First-principles data

TlLuTe2 (R-3m), Pb on Tl's site by r2SCAN+rVV10 with HSE06 band edges (remark: further charges may be stable) -> unpaired electron number in the q = +1 state 0.00, unpaired electron number in the q = 0 state 1
In2TeSe4 (I4/m), As on Te's site, in the growth that favours it most by r2SCAN+rVV10 with HSE06 band edges -> defect formation energy ΔH$_{D}$,q (q = +1, E$_{F}$ = E$_{V}$) 0.42 eV, defect formation energy ΔH$_{D}$,q (q = 0, E$_{F}$ = E$_{V}$) 1.05 eV, defect formation energy ΔH$_{D}$,q (q = -1, E$_{F}$ = E$_{V}$) 2.54 eV
BaCa$_{6}$O$_{17}$P$_{4}$ (#166), (11-26) surface, top layer a half layer of O, then Ca, O, a half layer of O and O, from the bulk band edges by DFT-HSE06 -> IP 7.0 eV
monoclinic HfO$_{2}$ (#14), Ba$_\text{Hf}$–Ca$_\text{Hf}$ center by DFT-r2SCAN (remark: the host may rearrange around Ba_Hf–Ca_Hf(+1); a lower state of Ba_Hf–Ca_Hf(+1) may be missing; the host may rearrange around Ba_Hf(+1); a lower state of Ba_Hf(+1) may be missing; the host may rearrange around Ca_Hf(0)) -> E$_{b}$ for Ba$_\text{Hf}^{•}$ + Ca$_\text{Hf}^{×}$ → (Ba$_\text{Hf}$-Ca$_\text{Hf}$)$^{•}$ (positive means attraction) 1.78 eV
β-Si$_{3}$N$_{4}$, point defect Ti$_\text{Si}$ by r2SCAN with HSE06 band edges -> trap level E$_{t}$ − E$_{v}$ (−/0) 3.90 eV, trap depth E$_{c}$ − E$_{t}$ (−/0) 1.87 eV, trap level E$_{t}$ − E$_{v}$ (2−/−) 5.44 eV, trap depth E$_{c}$ − E$_{t}$ (2−/−) 0.33 eV
Cu$_{2}$SiSe$_{3}$ (#9), point defect Mg$_\text{Cu}$, at (0, 0.09, 0) on Wyckoff site 4a, growth optimized to form this defect by r2SCAN with HSE06 band edges -> energy of defect formation with the Fermi level at the gap centre 0.95 eV
La3ZnGaSe7 (P63), Ni on Zn's site, in the growth that favours it most by r2SCAN+rVV10 with HSE06 band edges -> energy of defect formation with the Fermi level at the gap centre -0.39 eV
wurtzstannite ZnCu$_{2}$GeS$_{4}$, point defect Zn$_\text{Cu}$, in the growth limit that most favours this defect by r2SCAN with HSE06 band edges -> energy of defect formation with the Fermi level at the gap centre 0.69 eV